Calculated properties

Cu (space group Fm-3m), Bi on Cu's site at the coherent twin boundary on (111) / r²SCAN / QTAIM charge of Bi in the site adjacent to the fault plane: 0.14 e / nearest-neighbor distance of Bi on the site nearest the fault plane: 2.643 Å / net atomic charge of Bi from Bader analysis, far from the fault: 0.14 e / shortest interatomic distance to Bi at a site far from the fault: 2.643 Å / relaxation volume far from the fault: 16.4 Å3
lone bismuth atom on a free-standing one-layer 1T-ZrS2 membrane with one missing S atom in the top face, adsorption site on approach from below / r2SCAN+rVV10 / net atomic charge of Bi from Bader analysis: -0.40 e / Hirshfeld spin moment of Bi: 0.52 μB / total spin moment M_tot: 1 μB / shortest Bi–Zr distance d_min: 3.06 Å